Computed values

V3Co [Pm-3n], Rh substituting for Co, 1 in 8 by GGA-PBEsol → ΔE_sub -0.34 eV
(100)-oriented LaSc2Rh9 surface [C2/m], 12.6 Å film by GGA-PBEsol → average nearest-neighbor distance 2.611 Å, slab thickness between the outermost nuclei 10.86 Å, shortest nearest-neighbor distance 2.463 Å
RhIn5 [I4/mcm], neutral Rh self-interstitial, 24-atom cell, In-rich by PET-OMAD-S (machine-learned potential) → energy of formation 0.79 eV
Ba2Sr2Ir2O9 [P-3m1] by MACE-MPA-0 (machine-learned potential) → bulk modulus 75 GPa
Ag2CdSnSSe3 [Cm], Te dopant on a Se site (site 2 of 2), 1 in 12 by r²SCAN → ΔE_sub 0.41 eV
NbReS4 [P-1], Ta dopant on a Nb site, 1 in 6 by rVV10 (remark: doubtful: the cells may differ in a second way, such as a distortion that only some of them made, so their differences needn't come from the stated change) → ΔE_sub -0.07 eV
Sn3GeSSe7 [Cm] by r²SCAN → electron effective mass 0.43 m_e
MgCd3SeTe3 [Amm2], neutral Te vacancy (next to 3 Cd and 1 Mg), 32-atom cell, from the pure elements by PBEsol+D3(BJ) (remark: doubtful: it includes the strain energy of another functional's geometry) → energy of formation 3.10 eV
(100)-oriented CuHgSI surface [Pna21], 10.6 Å film by HSEsol (remark: doubtful: it includes the strain energy of another functional's geometry) → surface energy per unit area 0.16 J m⁻²
H6NC2OCl [P21/m], P dopant on a C site (next to 3 H), 1 in 8 by rVV10 → cell spin magnetic moment 1 Bohr magnetons, largest atomic spin magnetic moment 0.169 Bohr magnetons
(001)-oriented Ni4S surface [P-421c], 7.5 Å film by r²SCAN → surface energy per unit area 1.98 J m⁻²
CoNiSi [Pnma] by PBEsol+SOC → density of states within about 0.4 eV of the Fermi energy 0.792 states/eV per atom
Ta2Nb2Mn [I4/mmm], (110) surface, 8.9 Å film by HSE → work function 4.62 eV
ZrNbRuC [P-6m2] by HSE → density of states within about 0.2 eV of the Fermi energy 0.494 states/eV per atom
LaPdZnGe2 [I-4m2], (100) surface, 4.2 Å film by HSE → calculated band-gap energy 0.00 eV
Pt7AlGe2 [I4/mmm], (100) surface, 6.0 Å film by N12 (remark: doubtful: it includes the strain energy of another functional's geometry) → surface energy per unit area 1.61 J m⁻²
BaSrAl4S4Se4 [C222] by optB88-vdW → directionally averaged hole effective mass (harmonic mean) 0.842 m_e
(11-20)-oriented Ti2InN surface [R-3m], 7.7 Å film by DFT-LDA (remark: doubtful: it includes the strain energy of another functional's geometry) → surface energy per unit area 2.18 J m⁻²
Ba2AgO4 [Fmmm] by MACE-MPA-0 (machine-learned potential) → volume per atom 17.0 Å³/atom
VRu3Si2 [P4/mmm] by GGA-PBEsol → Debye temperature Θ_D from the average sound velocity 531.7 K
(100)-oriented LiCdPSe4 surface [I-4], 6.2 Å film by GGA-PBEsol → E_vac − E_CBM 3.90 eV
Ti5RhCo4 [P4/mmm] by SevenNet-l3i5 (machine-learned potential) → lowest zone-centre optic mode frequency (negative when imaginary) 30.39 cm^-1
CoCu3Al4 [P4/mmm] by r²SCAN+rVV10 → volume per atom 12.4 Å³/atom
Pd15AuIn4 [P4/mmm], neutral Pd vacancy defect (site 5 of 6), 40-atom cell by r²SCAN → average outward movement of the atoms coordinating the defect site -0.040 Å, largest displacement of a host atom 0.072 Å